Simulation summary

SrKCO3F(11-20) surface in P-6m2, No. 187, 7.8 Å film by PBEsol → electron affinity χ 1.8 eV
In5P2As2Sb(100) surface in I-4m2, No. 119, 6.4 Å film by revTPSS → electron affinity χ 4.6 eV
indium nitride, slab cut parallel to the (10-10) plane, about 12 Å thick, with B for the outermost In by PBEsol → electron affinity χ 5.4 eV
yttrium nitride(001) surface in Fm-3m, No. 225, 9.6 Å film by PBEsol → electron affinity χ 3.1 eV
Hg2CdTe3(010) surface in Imm2, No. 44, 20.7 Å film by PBEsol → electron affinity χ 4.6 eV
zinc silicon nitride(11-20) surface in P3m1, No. 156, 4.6 Å film by PBE → electron affinity χ 4.5 eV
clausthalite (lead selenide), (001) face, 9.3 Å film by SCAN → electron affinity χ 3.8 eV; vs measured: PbSe (Fm-3m): electron affinity 4.2 eV
HgCdTe2(11-20) surface in R3m, No. 160, 9.2 Å film by LAK → electron affinity χ 3.9 eV
2H-tin disulfide in P-3m1, No. 164, isolated sheet, 2 layers by LDA → electron affinity χ 5.4 eV; vs measured: SnS2 (P-3m1): electron affinity 4.24 eV
SnSiO4(100) surface in P-421m, No. 113, 9.1 Å film by PBE0@PBE → electron affinity χ 4.5 eV
InGa2Al2As5 in Cm, (010) surface, 4.1 Å film by PBE0@PBE → electron affinity χ 3.0 eV
α-magnesium bismuthide(11-20) surface in P-3m1, No. 164, 7.0 Å film by PBE (remark: doubtful: the k-points may have missed a band edge, or a crossing of bands) → electron affinity χ 4.0 eV